Q: What does EAM (force field) give for the Co5 Fe4(110) surface (I4/mmm) (11.9 Å slab)?
A: The surface energy is 1.84 J/m2.

Q: What does PET-MAD-S 1.6 (machine-learned potential) give for the ordered ScSe0.8S0.2(110) surface (I4/m) (12.0 Å slab)?
A: The surface energy is 0.73 J/m2.

Q: What does r²SCAN give for the Ir1 Li2 Si3(10-10) surface (P6_3/mmc) (8.6 Å slab)?
A: The surface energy is 1.02 J/m2.

Task: estimate the r²SCAN result for the ordered In0.5Ga0.5P0.5As0.5(010) surface (Pmm2) (10.2 Å slab).
Answer: surface energy 0.69 J/m2

Task: estimate the mBEEF result for the Ca4 Pd5 Zr1(101) surface (P4/mmm) (10.1 Å slab) (remark: doubtful: it includes the strain energy of another functional's geometry).
Answer: surface energy 1.23 J/m2

Q: What does r²SCAN give for the Ag1 Ba1 Te3 V1(001) surface (P2_1/m) (9.5 Å slab)?
A: The surface energy is 0.35 J/m2.

Q: What does HSE06 give for the (11-20) surface of Zr3C2 (R-3m) (6.6 Å film) (remark: doubtful: it includes the strain energy of another functional's geometry)?
A: The surface energy is 2.71 J/m2.

Q: What does HSE06 give for the (100) surface of FeB (Cmcm) (5.7 Å film) (remark: doubtful: it includes the strain energy of another functional's geometry)?
A: The surface energy is 2.87 J/m2.

Task: estimate the r2SCAN+rVV10 result for the As1 Au1 Bi1(001) surface (P2_13) (6.6 Å slab).
Answer: surface energy 0.63 J/m2

Q: What does PBEsol give for the Ag1 Al1(100) surface (P4/nmm) (8.6 Å slab)?
A: The surface energy is 1.17 J/m2.

Task: estimate the PBEsol result for the Ba5 Sr4(100) surface (I4/mmm) (21.5 Å slab).
Answer: surface energy 0.38 J/m2

Q: What does PBEsol give for the Nb1 O4 V1(110) surface (C2/m) (11.0 Å slab)?
A: The surface energy is 0.80 J/m2.

Q: What does LDA give for the ordered Cd0.2Hg0.8Te(100) surface (I-4m2) (9.2 Å slab) (remark: doubtful: it includes the strain energy of another functional's geometry)?
A: The surface energy is 0.28 J/m2.

Task: estimate the PET-OMat-S (machine-learned potential) result for the Ca1 Ni3 Sr1(11-20) surface (P3m1) (6.0 Å slab).
Answer: surface energy 0.86 J/m2

Q: What does HISS give for the Ag5 Zr3(110) surface (P4/mmm) (4.7 Å slab) (remark: doubtful: it includes the strain energy of another functional's geometry)?
A: The surface energy is 1.28 J/m2.

Q: What does vdW-DF2 give for the S2 Sn1 Sr1(010) surface (P2_1/m) (10.4 Å slab) (remark: doubtful: it includes the strain energy of another functional's geometry)?
A: The surface energy is 0.63 J/m2.

Q: What does r2SCAN+SOC give for the (101) surface of hafnium diantimonide (HfSb2) (I4/mcm) (11.3 Å slab) (remark: doubtful: it includes the strain energy of another functional's geometry)?
A: The surface energy is 1.01 J/m2.

Task: estimate the PBEsol result for the ordered Cs0.2Rb0.8Br(100) surface (Immm) (9.8 Å slab).
Answer: surface energy 0.20 J/m2

Q: What does MS-PBEl give for the layered antiperovskite Na4OI2(100) surface (6.9 Å slab) (remark: doubtful: it includes the strain energy of another functional's geometry)?
A: The surface energy is 0.22 J/m2.

Q: What does PBEsol give for the Cu2 Pd2 Sn1(010) surface (C2/m) (8.0 Å slab)?
A: The surface energy is 1.46 J/m2.

Q: What does PET-MAD-S 1.6 (machine-learned potential) give for the N3 Sc1 Y2(11-20) surface (P-3m1) (6.7 Å slab)?
A: The surface energy is 2.17 J/m2.

Q: What does MACE-MPA-0 (machine-learned potential) give for the (10-10) surface of Fe2Rh3Cu (P-3m1) (10.8 Å film)?
A: The surface energy is 2.03 J/m2.

Q: What does HSE06 give for the α-dimagnesium tricarbide(001) surface (9.3 Å slab)?
A: The surface energy is 1.08 J/m2.

Q: What does PBEsol give for the Au3 Cu1(311) surface (Pm-3m) (4.8 Å slab)?
A: The surface energy is 1.25 J/m2.

Task: estimate the HSE06 result for the inverse Heusler Fe2CoAl(110) surface (6.0 Å slab) (remark: doubtful: it includes the strain energy of another functional's geometry).
Answer: surface energy 1.66 J/m2

Q: What does r²SCAN give for the (001) surface of Ca3VN3 (Cmcm) (12.5 Å film)?
A: The surface energy is 0.97 J/m2.

Task: estimate the HSE06 result for the Al1 Pd1 Ti1(10-10) surface (P6_3/mmc) (11.5 Å slab) (remark: doubtful: it includes the strain energy of another functional's geometry).
Answer: surface energy 2.11 J/m2

Q: What does MACE-MPA-0 (machine-learned potential) give for the Ca1 In1 Zn1(10-10) surface (P-62m) (12.6 Å slab)?
A: The surface energy is 0.67 J/m2.

Task: estimate the AM05 result for the Mo3 Si4 Ti2(010) surface (P2_1/c) (13.2 Å slab) (remark: doubtful: it includes the strain energy of another functional's geometry).
Answer: surface energy 2.50 J/m2

Task: estimate the LDA result for the Pt1 Y5 Zn4(110) surface (P4/mmm) (7.5 Å slab) (remark: doubtful: it includes the strain energy of another functional's geometry).
Answer: surface energy 1.43 J/m2

Q: What does PBEsol give for the (100) surface of zircon-type praseodymium chromate(V) (10.8 Å slab)?
A: The surface energy is 0.46 J/m2.

Task: estimate the r²SCAN result for the Ir1 Ni1 Sb2 Sr1(100) surface (P4/nmm) (9.1 Å slab).
Answer: surface energy 0.81 J/m2